crystal & space group & theory & calculated E_gap [eV] \\
\hline
monoclinic Na3LiMn2O6 & C2/m & HSE06 & 3.66 \\